Simulation summary

compound & space group & theory & result \\
\hline
BaAg$_{2}$GeTeS$_{3}$ & P1 & r2SCAN+rVV10 & electrons per atom (filled shells, Ge 4p) 2.3; electrons per atom (filled shells, Te 5s) 1.8; band centre from the valence band top (filled shells, Te 5s) -11.50 eV; electrons per atom (filled shells, Te 5p) 4.7; band centre from the valence band top (filled shells, Te 5p) -2.97 eV; electrons per atom (filled shells, S 3p) 4.9 \\
Ni$_{5}$Sb(PO$_{4}$)$_{6}$ & R3 & r2SCAN+U & electrons per atom (filled shells, P 3p) 1.0; band centre from the valence band top (filled shells, P 3p) -5.25 eV; electrons per atom (filled shells, O 2p) 5.0; band centre from the valence band top (filled shells, O 2p) -3.16 eV \\
spinel Y$_{2}$ZnSe$_{4}$ & - & r2SCAN+rVV10 & electrons per atom (filled shells, Y 4d) 1.8; electrons per atom (filled shells, Zn 3d) 10; band centre from the valence band top (filled shells, Zn 3d) -6.50 eV; electrons per atom (filled shells, Se 4p) 4.8; band centre from the valence band top (filled shells, Se 4p) -1.94 eV \\
NbW$_{3}$Mo$_{2}$ & Imma & DFT (r2SCAN) & electrons per atom (filled shells, Nb 4d) 4.2; band centre from the Fermi level (filled shells, Nb 4d) -2.57 eV; electrons per atom (filled shells, W 5d) 4.9; band centre from the Fermi level (filled shells, W 5d) -2.92 eV; electrons per atom (filled shells, Mo 4d) 5.2; band centre from the Fermi level (filled shells, Mo 4d) -2.71 eV \\
TbMoO4Br & P-1 & DFT (r2SCAN) & electrons per atom (filled shells, Br 4p) 5.4; band centre from the valence band top (filled shells, Br 4p) -1.40 eV \\
MnAu6Ga & C2/m & DFT (r2SCAN) & electrons per atom (filled shells, Ga 4p) 2.5; band centre from the Fermi level (filled shells, Ga 4p) -4.31 eV \\
HfRhCuSn & F$\bar{4}$3m & DFT (r2SCAN) & electrons per atom (filled shells, Sn 5s) 1.3; band centre from the Fermi level (filled shells, Sn 5s) -8.81 eV; electrons per atom (filled shells, Sn 5p) 3.1; band centre from the Fermi level (filled shells, Sn 5p) -3.94 eV \\
Cr$_{6}$AlSn & R$\bar{3}$ & DFT (r2SCAN) & electrons per atom (filled shells, Sn 5p) 3.3; band centre from the Fermi level (filled shells, Sn 5p) -3.77 eV \\
In$_{4}$Ga$_{5}$Sn & P4/nmm & DFT (r2SCAN) & electrons per atom (filled shells, In 5s) 1.2; band centre from the Fermi level (filled shells, In 5s) -4.97 eV; electrons per atom (filled shells, In 5p) 1.8; band centre from the Fermi level (filled shells, In 5p) -3.50 eV; electrons per atom (filled shells, Ga 4s) 1.1; band centre from the Fermi level (filled shells, Ga 4s) -6.18 eV \\
Cs$_{3}$Cd$_{2}$GeBr$_{9}$ & P$\bar{3}$m1 & r2SCAN+rVV10 & electrons per atom (filled shells, Cs 5p) 6.0; band centre from the valence band top (filled shells, Cs 5p) -7.44 eV; electrons per atom (filled shells, Cd 4d) 10; band centre from the valence band top (filled shells, Cd 4d) -8.17 eV; electrons per atom (filled shells, Ge 4s) 1.9; band centre from the valence band top (filled shells, Ge 4s) -6.34 eV \\
Au$_{8}$Si & I4/mmm & DFT (r2SCAN) & electrons per atom (filled shells, Au 5d) 9.7; band centre from the Fermi level (filled shells, Au 5d) -4.49 eV; electrons per atom (filled shells, Si 3p) 2.9; band centre from the Fermi level (filled shells, Si 3p) -4.36 eV \\
CaMg9Au2 & I41/amd & DFT (r2SCAN) & electrons per atom (filled shells, Au 5d) 9.8; band centre from the Fermi level (filled shells, Au 5d) -5.03 eV \\
Ba$_{2}$AgSn$_{7}$ & P$\bar{4}$m2 & DFT (r2SCAN) & electrons per atom (filled shells, Sn 5p) 2.9; band centre from the Fermi level (filled shells, Sn 5p) -3.02 eV \\
ordered RhIn$_{0.2}$Al$_{0.8}$ & P4/mmm & DFT (r2SCAN) & electrons per atom (filled shells, Al 3p) 2.0; band centre from the Fermi level (filled shells, Al 3p) -4.58 eV \\
Sc4AgZn3 & R-3m & DFT (r2SCAN) & electrons per atom (filled shells, Sc 3d) 2.1; band centre from the Fermi level (filled shells, Sc 3d) -1.60 eV; electrons per atom (filled shells, Ag 4d) 9.7; band centre from the Fermi level (filled shells, Ag 4d) -5.42 eV; electrons per atom (filled shells, Zn 3d) 9.9; band centre from the Fermi level (filled shells, Zn 3d) -7.24 eV \\
HfTaN & P3m1 & DFT (r2SCAN) & electrons per atom (filled shells, Hf 5d) 2.7; band centre from the Fermi level (filled shells, Hf 5d) -2.99 eV; electrons per atom (filled shells, Ta 5d) 3.6; band centre from the Fermi level (filled shells, Ta 5d) -2.92 eV; electrons per atom (filled shells, N 2p) 4.1; band centre from the Fermi level (filled shells, N 2p) -6.30 eV \\
YPd$_{2}$Al & P6$_{3}$/mmc & DFT (r2SCAN) & electrons per atom (filled shells, Y 4d) 1.9; band centre from the Fermi level (filled shells, Y 4d) -2.55 eV; electrons per atom (filled shells, Pd 4d) 9.3; band centre from the Fermi level (filled shells, Pd 4d) -3.53 eV; electrons per atom (filled shells, Al 3p) 2.2; band centre from the Fermi level (filled shells, Al 3p) -2.96 eV \\
Cs3Ba2PuO6 & C2/m & r2SCAN+U & electrons per atom (filled shells, Cs 5p) 5.9; band centre from the valence band top (filled shells, Cs 5p) -8.69 eV; electrons per atom (filled shells, Ba 5p) 5.9; band centre from the valence band top (filled shells, Ba 5p) -11.46 eV; electrons per atom (filled shells, Pu 6d) 1.7; band centre from the valence band top (filled shells, Pu 6d) -2.57 eV \\
SmNiAs & P$\bar{6}$m2 & DFT (r2SCAN) & electrons per atom (filled shells, Sm 5d) 2.2; band centre from the Fermi level (filled shells, Sm 5d) -2.64 eV; electrons per atom (filled shells, Ni 3d) 8.9; band centre from the Fermi level (filled shells, Ni 3d) -1.70 eV; electrons per atom (filled shells, As 4s) 1.5; band centre from the Fermi level (filled shells, As 4s) -11.47 eV \\
PaU$_{2}$O$_{8}$ & Pmma & DFT (r2SCAN) & electrons per atom (filled shells, U 5f) 2.5; band centre from the valence band top (filled shells, U 5f) -2.92 eV; electrons per atom (filled shells, O 2p) 4.5; band centre from the valence band top (filled shells, O 2p) -3.70 eV \\
Sc$_{2}$FeCuC & P4/mmm & DFT (r2SCAN) & electrons per atom (filled shells, Sc 3d) 1.9; band centre from the Fermi level (filled shells, Sc 3d) -2.03 eV; electrons per atom (filled shells, Fe 3d) 6.7; band centre from the Fermi level (filled shells, Fe 3d) -2.33 eV; electrons per atom (filled shells, Cu 3d) 9.7; band centre from the Fermi level (filled shells, Cu 3d) -2.85 eV \\
C24H26N4O6S2 & P-1 & r2SCAN+rVV10 & electrons per atom (filled shells, C 2p) 2.7; band centre from the valence band top (filled shells, C 2p) -5.24 eV; electrons per atom (filled shells, H 1s) 0.6; band centre from the valence band top (filled shells, H 1s) -6.35 eV; electrons per atom (filled shells, O 2p) 4.9; band centre from the valence band top (filled shells, O 2p) -3.76 eV \\
La$_{3}$InGa$_{3}$ & C2/m & DFT (r2SCAN) & electrons per atom (filled shells, In 5p) 1.9; band centre from the Fermi level (filled shells, In 5p) -2.73 eV; electrons per atom (filled shells, Ga 4s) 1.1; band centre from the Fermi level (filled shells, Ga 4s) -5.99 eV; electrons per atom (filled shells, Ga 4p) 2.2; band centre from the Fermi level (filled shells, Ga 4p) -1.81 eV \\
ErPtIn & P-62m & DFT (r2SCAN) & electrons per atom (filled shells, In 5p) 2.2; band centre from the Fermi level (filled shells, In 5p) -2.85 eV \\
CsRbMgSn & Amm2 & DFT (r2SCAN) & electrons per atom (filled shells, Sn 5p) 4.1; band centre from the valence band top (filled shells, Sn 5p) -0.73 eV \\
Sr2MgAg3 & Fmmm & DFT (r2SCAN) & electrons per atom (filled shells, Ag 4d) 9.9; band centre from the Fermi level (filled shells, Ag 4d) -4.98 eV \\
C10H2I2O2S2 & P21/c & r2SCAN+rVV10 & electrons per atom (filled shells, S 3p) 3.7; band centre from the valence band top (filled shells, S 3p) -4.02 eV; electrons per atom (filled shells, I 5p) 4.8; band centre from the valence band top (filled shells, I 5p) -2.13 eV \\
Ag$_{5}$Se$_{2}$S & Imm2 & DFT (r2SCAN) & electrons per atom (filled shells, Ag 4d) 9.8; band centre from the Fermi level (filled shells, Ag 4d) -3.71 eV; electrons per atom (filled shells, Se 4p) 4.8; band centre from the Fermi level (filled shells, Se 4p) -2.92 eV; electrons per atom (filled shells, S 3p) 4.9; band centre from the Fermi level (filled shells, S 3p) -3.09 eV \\
C2H6Br3InSe & Pnma & r2SCAN+rVV10 & electrons per atom (filled shells, Se 4p) 3.8; electrons per atom (filled shells, Br 4p) 5.4; band centre from the valence band top (filled shells, Br 4p) -1.05 eV \\
YAg5 & F-43m & DFT (r2SCAN) & electrons per atom (filled shells, Y 4d) 2.2; band centre from the Fermi level (filled shells, Y 4d) -2.23 eV; electrons per atom (filled shells, Ag 4d) 9.8; band centre from the Fermi level (filled shells, Ag 4d) -4.92 eV \\
K$_{2}$HF & R$\bar{3}$m & DFT (r2SCAN) & electrons per atom (filled shells, K 3p) 6.0; band centre from the valence band top (filled shells, K 3p) -12.72 eV; electrons per atom (filled shells, H 1s) 1.6; band centre from the valence band top (filled shells, H 1s) -0.27 eV; electrons per atom (filled shells, F 2p) 5.8; band centre from the valence band top (filled shells, F 2p) -3.25 eV \\
Ce$_{2}$Co$_{3}$Ge$_{5}$ & Ibam & DFT (r2SCAN) & electrons per atom (filled shells, Ge 4s) 1.3; band centre from the Fermi level (filled shells, Ge 4s) -8.84 eV; electrons per atom (filled shells, Ge 4p) 2.7; band centre from the Fermi level (filled shells, Ge 4p) -3.34 eV \\